| crystal | functional | remark | result |
|---|---|---|---|
| 72Al2O3–28Ta2O5 glass (mol%) | r2SCAN with HSE06's shift | a learned potential made the glass | calculated Tauc optical gap 5.22 eV; index of refraction (n) for 633 nm light 1.817 |
| 68HfO2–21ZrO2–11TiO2 glass (mol%) | DFT (r2SCAN) | a learned potential made the glass | static relative permittivity 21.0 |
| 81SiO2–9.5B2O3–9.5P2O5 glass (mol%) | r2SCAN with HSE06's shift | a learned potential made the glass | calculated Tauc optical gap 7.88 eV; index of refraction (n) for 633 nm light 1.471 |
| amorphous Hf88Ta7La5 oxide | r2SCAN with HSE06's shift | a learned potential made the glass | calculated Tauc optical gap 5.17 eV; index of refraction (n) for 633 nm light 2.090 |
| Fe59B24Ta11Zr6 glass | DFT (r2SCAN) | a learned potential made the glass | mass density (ρ) 8.777 g/cm³; mean coordination number 11.9; bond length (mean) 2.535 angstrom; formation energy E_f -0.0383 eV/atom |
| Sb23Ge15S62 glass | r2SCAN with HSE06's shift | a learned potential made the glass | index of refraction (n) for 1550 nm light 2.473 |
| 69.8ZrO2–26HfO2–4.2Ta2O5 glass (mol%) | r2SCAN+rVV10 | a learned potential made the glass | mass density (ρ) 6.732 g/cm³; Young's modulus (Y) 126 GPa; average cation coordination number 6.41; bond length (mean) 2.111 angstrom; formation energy E_f -3.62 eV/atom |
| amorphous In56Sn24Zn12Al8 oxide | r2SCAN with HSE06's shift | a learned potential made the glass | index of refraction (n) for 633 nm light 2.073 |
| amorphous Si61Al34Ca5 oxynitride with 31% N | r2SCAN with HSE06's shift | a learned potential made the glass | calculated Tauc optical gap 5.42 eV; index of refraction (n) for 633 nm light 1.725 |
| 40.8La2O3–59.2HfO2 glass (mol%) | r2SCAN+rVV10 | a learned potential made the glass | mass density (ρ) 7.415 g/cm³; Young's modulus (Y) 96.2 GPa; average cation coordination number 6.51; bond length (mean) 2.339 angstrom; formation energy E_f -3.74 eV/atom |
| amorphous Hf77Si15Zr8 oxynitride with 22% N | r2SCAN with HSE06's shift | a learned potential made the glass | calculated Tauc optical gap 3.90 eV; index of refraction (n) for 633 nm light 2.135 |
| Ge41As28Te31 glass | r2SCAN+rVV10 | a learned potential made the glass | mass density (ρ) 5.357 g/cm³; Young's modulus (Y) 34.7 GPa; mean coordination number 3.15; bond length (mean) 2.582 angstrom; formation energy E_f 0.0942 eV/atom |
| amorphous Hf53Al25Zr22 oxide | DFT (r2SCAN) | a learned potential made the glass | static relative permittivity 17.7 |
| 63.9Al2O3–36.1SiO2 glass (mol%) | r2SCAN with HSE06's shift | a learned potential made the glass | calculated Tauc optical gap 5.91 eV; index of refraction (n) for 633 nm light 1.642 |
| 19Ta2O5–8.3TiO2–72.6TeO2 glass (mol%) | DFT (r2SCAN) | a learned potential made the glass | static relative permittivity 21.2 |
| 36.2Al2O3–36.2B2O3–27.6SiO2 glass (mol%) | DFT (r2SCAN) | a learned potential made the glass | static relative permittivity 5.37 |